{"formula": "monoclinic GaAl2N3", "sg": "Cm", "case": "neutral aluminum vacancy (site 4 of 4), supercell size: 36 atoms", "xc": "r²SCAN", "remark": "doubtful: two programs disagree under PBEsol", "total spin magnetic moment of the cell [Bohr magnetons]": 3.001}